{"compound": "Si(100)-(2×1) with F-saturated dimers (1 F on each dimer Si)", "system": "one impact of a neutral 5 eV H atom, incident along the normal, on a line that passes 1.31 Å from Si 2.5 Å below the top and 0.63 Å from Si 3.9 Å below the top, slab at 0 K, depths below the host's highest atom, negative above it", "method": "r2SCAN molecular dynamics", "remark": "one trajectory, not a mean", "kinetic energy of the target slab 12.5 fs into the simulation [eV]": 0.00, "kinetic energy of the target slab 14.4 fs into the simulation [eV]": 0.00, "kinetic energy of the target slab 21.9 fs into the simulation [eV]": 0.28, "kinetic energy of the target slab 30.6 fs into the simulation [eV]": 0.60, "kinetic energy of the target slab 37.3 fs into the simulation [eV]": 0.29, "kinetic energy of the target slab 46.4 fs into the simulation [eV]": 0.22}
{"compound": "RhO* + * → Rh* + O* on Rh(211), with * a surface site", "method": "RPBE//rev-vdW-DF2", "activation energy from the adsorbed reactant [eV]": 0.63}
{"compound": "Al(PH3)⁻ formation by gas-phase elimination of atomic Cl from AlCl(PH3)⁻", "method": "ωB97M-V//ωB97X-D3(BJ)", "remark": "not checked against measurements", "fragmentation energy at 0 K [eV]": 4.86}
{"compound": "Pca2_1 ZrO2 (001) slab in vacuum (6 cation layers)", "system": "polarization along c, 1 Cl⁻ adsorbed on the positive surface and 1 H⁺ on the negative surface per 27 Å² cell", "method": "HSE06 on r2SCAN+rVV10 geometries", "remark": "not checked against measurements; rough, as the bare film leaves this phase", "ΔE per surface charge pair added by HCl uptake, vs. the bare slab (negative if favorable) [eV]": -1.348}
{"compound": "the reaction CH3CH2OH* + F* → CH3CH2O* + HF* on W(110)", "method": "r2SCAN+rVV10//rev-vdW-DF2", "remark": "the same calculation in rev-vdW-DF2 missed its lab check; a lower minimum lies just before the saddle", "energy barrier measured from the isolated adsorbed reactants [eV]": 0.39}
{"compound": "a-In-Ga-O (cation ratio In:Ga = 1:1)", "system": "O atom (bonded to 2 In and 2 Ga at 1.83 to 2.58 Å), pristine structure from quench run 2", "method": "LAK on r2SCAN geometries", "remark": "such values missed their lab check; a learned potential made the glass", "¹⁷O C_Q [MHz]": 3.65}
{"compound": "a-In-Zn-O (cation ratio In:Zn = 1:1)", "system": "O atom (bonded to 1 In and 2 Zn; to 2 In and 3 Zn without the defect; 1.60 Å from the defect) at interstitial H (charge -1; as a hydroxyl; nearest metals Zn at 2.3 Å, In at 2.5 Å, In at 2.6 Å, In at 2.8 Å and In at 2.8 Å)", "method": "DFT (r2SCAN)", "remark": "not checked against measurements; a learned potential made the glass; metals trap two of the electrons, and in HSE06 such forms are almost never as stable as charge +1; includes a lasting rearrangement of the glass; without the cell's charged background, about 0.2 eV higher per unit of positive charge; with the core hole its sign may differ", "initial-state O 1s core-level shift (CLS) from the mean O binding energy in the defect-free film [eV]": -0.32, "ΔEB(O 1s, initial state) with respect to the same site in the defect-free cell [eV]": -0.42}
{"compound": "reaction SiH3Cl* → SiH3* + Cl* on Si-terminated C54-TiSi2(111) precovered with 10.3 Cl per nm²", "system": "slab area 1.36 × 10⁻¹⁴ cm² per cell", "method": "rev-vdW-DF2", "remark": "the layer has a lower arrangement that the search missed; the barrier may be too high, as the path starts above the reactants' lowest state; the surface itself rearranges; counts from the reactant's rearranged layer; the top may be too high, as its layer is in a higher form than the reactant's; may include a further rebuilding of the surface", "dTS(Si-Cl), breaking bond [angstrom]": 2.58, "absolute value of the transition-state imaginary frequency, frozen slab [1/cm]": 134, "net Bader charge of the adsorbate at the transition state [e]": -0.49, "ZPE difference between transition state and initial state [eV]": -0.02}
{"compound": "interstitial O in amorphous In-Zn-O with an In/Zn atomic ratio of 2/1", "system": "at a site where it rests at charge 0 as a peroxide ion, with O bonded to In at 2.26 Å, In at 2.31 Å, In at 2.34 Å, and O bonded to In at 2.22 Å, In at 2.33 Å, Zn at 2.47 Å", "method": "DFT (r2SCAN)", "remark": "a learned potential made the glass; not checked against measurements, and a related check on crystals missed; the RPA puts such levels lower in energy; one site in one model", "(0/2−) thermodynamic transition level below the conduction band edge [eV]": 0.49}
{"compound": "vanadium trialuminide", "space_group": "I4/mmm, tetragonal", "system": "D0_22 structure, 0.2 at.% excess Al", "method": "PBEsol + dilute-defect thermodynamics", "remark": "the same calculation in r2SCAN missed its lab check on diffusion in compounds; a lower path may exist", "effective activation energy of Al interstitial diffusion along the c axis at 300 °C (formation + migration) [eV]": 5.56, "effective activation energy of V interstitial diffusion along the c axis at 300 °C (formation + migration) [eV]": 8.13}
{"compound": "pseudomorphic Pd on clean cubic TaN(100)", "method": "RPBE", "remark": "the same calculation in r2SCAN+rVV10 missed its lab check on wetting; depends on the slab's thickness, as the crystal is unstable; includes a change of the substrate itself; a soft, vacancy-free slab, unlike the real crystal; the slab's layers can slide, which moves energies by 0.2 eV", "binding energy per atom of the first monolayer relative to free atoms (positive = bound) [eV]": 3.17}
{"compound": "transition state of the gas-phase reaction Hf(CH3O)3Cp + Si(OH)(NH2)3 → Hf(OSi(NH2)3)(CH3O)2Cp + CH3OH", "system": "singlet path; second reactant: a molecular model of a silanol on nitride; surface modeled: silicon nitride", "method": "ωB97X-D3(BJ)", "H-O distance (forming bond) [angstrom]": 1.27, "BO_Mayer(H–O) of the forming bond": 0.41}
{"compound": "amorphous indium gallium zinc oxide with an atomic ratio of In:Ga:Zn = 1:2:1", "system": "O atom (bonded to 1 In, 1 Ga and 2 Zn at 1.96 to 2.17 Å), pristine structure from quench run 2", "method": "r2SCAN with semicore states", "remark": "such values missed their lab check; a learned potential made the glass", "¹⁷O C_Q [MHz]": 3.67}
{"compound": "wurtzite AlN with Zn on 16.7% of the cation sites and Ti on 16.7% of the cation sites", "system": "stress-free, one quasi-random Al32Zn8Ti8N48 cell", "method": "DFT (r2SCAN)", "vL along c at constant D [km s⁻¹]": 9.10}
{"compound": "tetragonal PbTiO3", "space_group": "P4mm", "system": "Cu on Pb's site", "method": "hybrid DFT (HSE06)", "remark": "this method missed its lab check", "highest thermodynamically stable charge state [e]": 1, "lower limit of the stable charge states [e]": -1}
{"compound": "BPSG oxide with atomic ratios B/Si = 3/14 and P/Si = 2/14 (simulation cell Si28B6P4O75)", "system": "one Ar atom, at the minimum-energy site of one simulation cell, centre 3.11 Å from the closest atom of the guest-free glass, closest contact Ar···O = 3.14 Å", "method": "PBE0-D3(BJ) on r2SCAN+rVV10 geometries", "remark": "not checked against measurements; the glass is a bond-switching model", "insertion energy (from the gas phase, negative when bound) [eV]": -0.17}
{"compound": "gas-phase dissociative ionization e⁻ + SiPh(OMe)2 → SiPh(OMe) + OCH3⁺ (rearranged) + 2 e⁻", "method": "ωB97M-V//ωB97X-D3(BJ)", "remark": "not checked against measurements", "0 K thermochemical limit for the reaction [eV]": 10.22}
{"compound": "gaseous OsBr", "system": "name: osmium monobromide", "method": "CCSD(T)//ωB97X-D3(BJ)", "remark": "not checked against measurements", "vertical electron detachment energy of the anion [eV]": 2.41}
{"compound": "gas-phase dissociation SrMe2 → SrMe + CH3", "method": "ωB97M-V//ωB97X-D3(BJ)", "remark": "not checked against measurements", "BDE at 0 K [eV]": 2.10}
{"compound": "S segregant at the O-terminated Cu(111)/SiO2(0001) coincidence interface (SiO2 as α-quartz)", "system": "1 solute per 0.66 nm², 4:1 surface unit cell match, twist angle 0°, SiO2 strain 2.8% and 2.8%", "method": "RPBE", "remark": "the same calculation in r2SCAN missed its lab check; an idealized interface, with no sites tried inside the SiO2; the conductor would break within itself first; the bare oxygen-rich face may have a lower form", "Δ(2γ_int) per solute atom in the Rice-Wang model, solute on the Cu fracture surface (negative = embrittling) [eV]": -1.58}
{"compound": "amorphous TiO2 with 4.1 OH per nm², carrying the product of O-H* + MoF6 → O-MoF5* + HF (with that O pulled off the surface in the product's settled form)", "system": "reaction MoOF5* + H2 → MoHOF4* + HF, 1.46 nm² of surface per supercell", "method": "HSE06-D3(BJ)//r2SCAN+rVV10", "remark": "not checked against measurements; one patch of a glass that a learned potential made; the precursor's own reaction is doubtful; the reference surface relaxed to a lower form; the surface rearranged as it relaxed", "apparent activation energy relative to the separated reactants [eV]": 1.49, "E(adsorbed products) − E(separated reactants) [eV]": 0.93, "ΔE_rxn (separated reactants → separated products) [eV]": 1.29, "ΔE_rxn (separated reactants → separated products, surface annealed) [eV]": 1.08, "product desorption energy [eV]": 0.36}
{"compound": "δ-ZnCl2 cut to expose its (100) plane", "system": "ligand transfer Cl* + H(Me2amd) → Me2amd* + HCl (Me2amd = N,N'-dimethylacetamidinate), which hands Me2amd to a top Zn atom (originally bonded to 4 Cl), periodic surface cell, 1.82 nm² in area", "method": "HSE06-D3(BJ)//r2SCAN+rVV10", "remark": "not checked against measurements", "adsorption energy before reaction (negative if bound) [eV]": -1.09, "energy of reaction from isolated reactants to desorbed products, with the surface in its most stable structure found [eV]": 0.35}
{"compound": "the reaction CCHCH2CCCHCHC* → CCHCH2CC* + CHCHC* on Ru(0001)", "method": "r2SCAN+rVV10//rev-vdW-DF2", "remark": "not checked against measurements", "ΔE_rxn (species adsorbed separately) [eV]": 0.05}
{"compound": "Ca + Mo system (two neutral atoms in free space)", "system": "lowest-lying state found, central collision (b = 0), energy in the centre-of-mass frame", "method": "scalar-relativistic r2SCAN", "remark": "not checked against measurements", "distance of closest approach r0 at E = 1000 eV [angstrom]": 0.571, "distance of closest approach r0 at E = 3000 eV [angstrom]": 0.3907}
{"compound": "a-InGaZnO4 model prepared by cooling at 3 K/ps", "system": "Ga atom (neighbours O at 1.84, 1.85, 1.88 and 1.89 Å; nearest metal Zn at 2.98 Å; 3.36 Å from the defect) at interstitial H (charge +1; as a hydroxyl; nearest metals Zn at 2.3 Å, In at 2.7 Å, In at 2.7 Å, In at 2.8 Å and Zn at 3.0 Å)", "method": "DFT (r2SCAN)", "remark": "not checked against measurements; a learned potential made the glass; without the cell's charged background, about 0.2 eV higher per unit of positive charge; with the core hole its sign may differ", "initial-state Ga 1s core-level shift (CLS) from the mean Ga binding energy in the defect-free film [eV]": -0.03, "ΔEB(Ga 1s, initial state) with respect to the same site in the defect-free cell [eV]": 0.36}
{"compound": "gaseous ZrH⁺", "system": "triplet, cation of: zirconium monohydride", "method": "r2SCAN-D4//ωB97X-D3(BJ)", "remark": "the singlet is spin-contaminated, so the true gap is probably about twice this", "Eel(S = 0) − Eel(S = 1) [eV]": 0.21}
{"compound": "electron-impact cracking of TiF4(NH3) gas to TiF3(NH3)⁺ + F + 2e⁻", "method": "r2SCAN-D4//ωB97X-D3(BJ)", "remark": "not checked against measurements", "0 K thermochemical limit for the reaction [eV]": 12.65}
{"compound": "gas-phase dissociative electron attachment e⁻ + AlMe2(StBu) → AlMe2⁻ + StBu", "method": "PBE0-D3(BJ)//ωB97X-D3(BJ)", "remark": "not checked against measurements", "0 K thermochemical limit for the reaction [eV]": 3.08}
{"compound": "the reaction Ir(CH3C(O)CHC(CH2)O)(acac)* → Ir(acac)* + CH3C(O)CHC(CH2)O* on Si-terminated IrSi(011) (axes b < a < c)", "system": "acac: acetylacetonate", "method": "rev-vdW-DF2", "remark": "this method missed its lab check; the barrier may be too low, as DFT didn't follow the whole path; the barrier may be far too high, as the path may not begin at the reactant's lowest pose", "activation energy from the adsorbed reactant [eV]": 1.02}
{"compound": "one Ne atom on free-standing monolayer h-BN with a ten-atom hole (two fused rings) whose 8 rim atoms each carry one H", "system": "the relaxed defect's two sides differ, and one is called the upper, at the transition state for passing through", "method": "r2SCAN+rVV10", "height above the sheet's mid-plane [Å]": 0.02, "lateral offset from the center of the defect [angstrom]": 0.25, "Bader net charge Q_Ne [e]": -0.02, "minimum Ne(guest)–H(sheet) distance [angstrom]": 2.22, "in-plane dilation Δr of the opening, as the mean displacement of the closest atoms away from the guest [angstrom]": 0.04, "largest sheet-atom displacement [angstrom]": 0.62}
{"compound": "one Ag atom on suspended single-layer 1H-MoS2 containing one Mo vacancy", "system": "initial adsorption site, periodic layer of 80 atoms per supercell", "method": "HSE06+rVV10 on r2SCAN+rVV10 geometries", "HOMO energy relative to the vacuum level on the atom's side [eV]": -5.94, "E_LUMO − E_vac (atom side) [eV]": -5.07}
{"compound": "gas-phase reaction MoCl5(OSiMe3) → MoCl5 + OSiMe3", "method": "a collision-limit estimate on ωB97M-V//PBE0-D3(BJ)", "remark": "not checked against measurements; unsure, as CCSD(T) disagrees", "log10 of an upper bound on the high-pressure rate constant in s⁻¹ at 200 °C": -4.8, "log10 of an upper bound on the high-pressure rate constant in s⁻¹ at 300 °C": -0.5, "log10 of an upper bound on the high-pressure rate constant in s⁻¹ at 400 °C": 2.5}